Within Boltzmann equation in the hybrid HSE06, with Zn's mass set to 24.3, orthorhombic Zn2PN3 in Cmc2_1 (temperature: 300, mass of: Zn, mass: 24.3) is found to have an average lattice thermal conductivity at 300 K from the Boltzmann transport equation (HSE06, mass of one element changed) of 41.81 W/m·K, a lattice thermal conductivity along the most conductive direction at 300 K from the Boltzmann transport equation (HSE06, atomic mass of one element changed) of 47.56 W/m·K, a lattice thermal conductivity along the least conductive direction at 300 K (BTE, HSE06, atomic mass of one element changed) of 38.75 W/m·K, a phonon thermal conductivity anisotropy (highest/lowest direction) at 300 K from the Boltzmann equation in HSE06, with mass substitution on one element of 1.23, an isotopically pure κ_lat at 300 K (orientational average, phonon BTE, HSE06, mass substitution on one element) of 42.64 W/m·K and a HSE06-BTE average phonon linewidth normalized by frequency at 300 K with mass substitution on one element of 0.81 %.
Within Boltzmann equation in the hybrid HSE06, with Se's mass set to 200.6, orthorhombic Y2GaSe in Cmcm (temperature: 300, grain: 20, mass of: Se, mass: 200.6) (remark: without scattering by electrons; metallic, and in good metals electrons carry most of the heat; the lattice part leaves out scattering by electrons, so may be too high) is found to have an average lattice thermal conductivity at 300 K from the Boltzmann transport equation (HSE06, mass of one element changed) of 9.28 W/m·K, a lattice thermal conductivity along the most conductive direction at 300 K from the Boltzmann transport equation (HSE06, atomic mass of one element changed) of 12.26 W/m·K, a lattice thermal conductivity along the least conductive direction at 300 K (BTE, HSE06, atomic mass of one element changed) of 4.44 W/m·K, a phonon thermal conductivity anisotropy (highest/lowest direction) at 300 K from the Boltzmann equation in HSE06, with mass substitution on one element of 2.76, an isotopically pure κ_lat at 300 K (orientational average, phonon BTE, HSE06, mass substitution on one element) of 9.67 W/m·K and a HSE06 phonon BTE thermal conductivity in the a direction at 300 K with a modified mass for one atomic species of 11.14 W/m·K.
Within Boltzmann equation in the hybrid HSE06, with Cd's mass set to 65.4, CdS in P63mc (temperature: 300, mass of: Cd, mass: 65.4) is found to have an average lattice thermal conductivity at 300 K from the Boltzmann transport equation (HSE06, mass of one element changed) of 14.30 W/m·K, a lattice thermal conductivity along the most conductive direction at 300 K from the Boltzmann transport equation (HSE06, atomic mass of one element changed) of 15.35 W/m·K, a lattice thermal conductivity along the least conductive direction at 300 K (BTE, HSE06, atomic mass of one element changed) of 12.21 W/m·K, a phonon thermal conductivity anisotropy (highest/lowest direction) at 300 K from the Boltzmann equation in HSE06, with mass substitution on one element of 1.26, an isotopically pure κ_lat at 300 K (orientational average, phonon BTE, HSE06, mass substitution on one element) of 14.86 W/m·K and a HSE06-BTE average phonon linewidth normalized by frequency at 300 K with mass substitution on one element of 1.78 %.
chalcopyrite copper gallium ditelluride (temperature: 300, mass of: Te, mass: 32.1) was studied in Boltzmann equation in the hybrid HSE06, with Te's mass set to 32.1, where its average lattice thermal conductivity at 300 K from the Boltzmann transport equation (HSE06, mass of one element changed) equals 11.50 W/m·K, its lattice thermal conductivity along the most conductive direction at 300 K from the Boltzmann transport equation (HSE06, atomic mass of one element changed) equals 12.01 W/m·K, its lattice thermal conductivity along the least conductive direction at 300 K (BTE, HSE06, atomic mass of one element changed) equals 11.25 W/m·K, its phonon thermal conductivity anisotropy (highest/lowest direction) at 300 K from the Boltzmann equation in HSE06, with mass substitution on one element equals 1.07, its isotopically pure κ_lat at 300 K (orientational average, phonon BTE, HSE06, mass substitution on one element) equals 11.63 W/m·K and its HSE06-BTE average phonon linewidth normalized by frequency at 300 K with mass substitution on one element equals 1.48 %.
tetragonal MgTa2O6 (magnesium ditantalate) in P4_2/mnm (temperature: 300, mass of: Ta, mass: 121.8) was studied in Boltzmann equation in the hybrid HSE06, with Ta's mass set to 121.8, where its average lattice thermal conductivity at 300 K from the Boltzmann transport equation (HSE06, mass of one element changed) equals 6.95 W/m·K, its lattice thermal conductivity along the most conductive direction at 300 K from the Boltzmann transport equation (HSE06, atomic mass of one element changed) equals 7.18 W/m·K, its lattice thermal conductivity along the least conductive direction at 300 K (BTE, HSE06, atomic mass of one element changed) equals 6.50 W/m·K, its phonon thermal conductivity anisotropy (highest/lowest direction) at 300 K from the Boltzmann equation in HSE06, with mass substitution on one element equals 1.10, its isotopically pure κ_lat at 300 K (orientational average, phonon BTE, HSE06, mass substitution on one element) equals 6.97 W/m·K and its HSE06-BTE average phonon linewidth normalized by frequency at 300 K with mass substitution on one element equals 3.23 %.
Cd2Si2As3P in C2 (temperature: 300, mass of: P, mass: 75.0) was studied in Boltzmann equation in the hybrid HSE06, with P's mass set to 75, where its average lattice thermal conductivity at 300 K from the Boltzmann transport equation (HSE06, mass of one element changed) equals 8.77 W/m·K, its lattice thermal conductivity along the most conductive direction at 300 K from the Boltzmann transport equation (HSE06, atomic mass of one element changed) equals 9.43 W/m·K, its lattice thermal conductivity along the least conductive direction at 300 K (BTE, HSE06, atomic mass of one element changed) equals 7.98 W/m·K, its phonon thermal conductivity anisotropy (highest/lowest direction) at 300 K from the Boltzmann equation in HSE06, with mass substitution on one element equals 1.18, its isotopically pure κ_lat at 300 K (orientational average, phonon BTE, HSE06, mass substitution on one element) equals 8.89 W/m·K and its HSE06-BTE average phonon linewidth normalized by frequency at 300 K with mass substitution on one element equals 0.89 %.
Within Boltzmann equation in the hybrid HSE06, with V's mass set to 24.3, Mg4VO5 in C2/m (temperature: 300, mass of: V, mass: 24.3) (remark: without scattering by spins) is found to have an average lattice thermal conductivity at 300 K from the Boltzmann transport equation (HSE06, mass of one element changed) of 32.47 W/m·K, a lattice thermal conductivity along the most conductive direction at 300 K from the Boltzmann transport equation (HSE06, atomic mass of one element changed) of 37.34 W/m·K, a lattice thermal conductivity along the least conductive direction at 300 K (BTE, HSE06, atomic mass of one element changed) of 26.88 W/m·K, a phonon thermal conductivity anisotropy (highest/lowest direction) at 300 K from the Boltzmann equation in HSE06, with mass substitution on one element of 1.39, an isotopically pure κ_lat at 300 K (orientational average, phonon BTE, HSE06, mass substitution on one element) of 35.04 W/m·K and a HSE06 phonon BTE thermal conductivity in the a direction at 300 K with a modified mass for one atomic species of 32.42 W/m·K.